wurtzite AlN in P63mc, C on N's site next to Ge on Al's site, charge +1, spin 1/2, about Cs symmetry, nucleus: Al with 4 N at 1.88 to 1.93 Å, 4.81 Å from the atom with the most spin by PBEsol on HSE06 geometries -> quadrupole coupling eQVzz/h of ²⁷Al 4.49 MHz, net spin on the atom (in its Voronoi cell) 0.006 electrons
alpha-Al2O3 in R-3c, C on O's site next to Mg on Al's site, charge 0, spin 1/2, about C1 symmetry, nucleus: Al with 5 O at 1.85 to 1.98 Å and 1 C at 2.05 Å, 2.05 Å from the atom with the most spin by r2SCAN on HSE06 geometries -> quadrupole coupling eQVzz/h of ²⁷Al -4.94 MHz, net spin on the atom (in its Voronoi cell) 0.030 electrons